Crystal, System, Functional, Remark, Oxygen 1s core-level binding energy minus its mean value in the film without defects [eV]
InGaZnO₄ with an amorphous structure, "O atom (of a hydroxyl; neighbours Ga at 1.86 Å (which has 5 O), In at 2.17 Å (6 O); H at 1.035 Å; 1.03 Å from the defect) at interstitial H (charge +1; as a hydroxyl; nearest metals Ga at 2.3 Å, Zn at 2.6 Å, In at 2.8 Å, In at 2.9 Å and In at 3.0 Å)", HSE06 ΔSCF on r2SCAN geometries, "a learned potential made the glass; includes a lasting rearrangement of the glass; without the cell's charged background, about 0.2 eV higher per unit of positive charge", 0.58